Compound; Symmetry; Case; Functional; Result
hexagonal ZrSc3P4; #194; -; r2SCAN; net spin moment 0.0 Bohr magnetons per atom
orthorhombic Pa2Pt2Y2Ce7O24; #71; -; r2SCAN; "rigidity modulus 76 GPa; Young's modulus 202 GPa"
monoclinic PdBa2H4; #11; (110) face; r2SCAN+rVV10; surface energy 0.6 J/m²
monoclinic Er2Ho3Se6; #12; -; r2SCAN+rVV10; mean atomic volume 24 Å³/atom
KAl3O5; P212121; (101) surface; r2SCAN; surface energy 1.1 J/m²
BaSrGe; Pnma; -; r2SCAN; "rigidity modulus 16 GPa; Young's modulus 41 GPa"
MgRh3Ge2; Pnma; -; r2SCAN; "D_calc 8.83 g cm⁻³; decomposition energy (negative if stable) 34 meV atom⁻¹; E_coh 4.88 eV atom⁻¹; N(E_F) 0.34 per eV per atom"
monoclinic Bi; #12; -; r2SCAN+rVV10; formation energy from the elements 0.1 eV atom⁻¹
monoclinic In8AsP7; #6; -; r2SCAN+rVV10; mean atomic volume 26 Å³/atom
orthorhombic AlBe2HgCuTe5; #21; -; r2SCAN; "D_calc 5.87 g cm⁻³; decomposition energy (negative if stable) 35 meV atom⁻¹; E_coh 3.05 eV atom⁻¹"
orthorhombic AlFe2Sc6; #71; -; r2SCAN; "rigidity modulus 36 GPa; Young's modulus 93 GPa"
ScAl3N4; Cm; -; r2SCAN; K_0 187 GPa
AuInS2; R-3m; -; r2SCAN; "D_calc 7.95 g cm⁻³; E_coh 3.22 eV atom⁻¹; N(E_F) 0.263 per eV per atom"
rhombohedral HfMgTe3; #148; -; r2SCAN+rVV10; "D_calc 6.55 g cm⁻³; decomposition energy (negative if stable) 76 meV atom⁻¹; E_coh 4.13 eV atom⁻¹"
rock-salt ScSb; -; hydrogen in an interstitial position; r2SCAN+rVV10; "E_bind (single H interstitial) -0.99 eV; volume occupied by a single inserted H atom 1.5 Å^3; change in total magnetic moment of the cell on adding one H atom 0.00 μ_B"
monoclinic TlSO4F; #15; -; r2SCAN+rVV10; effective mass of electrons 0.81 m0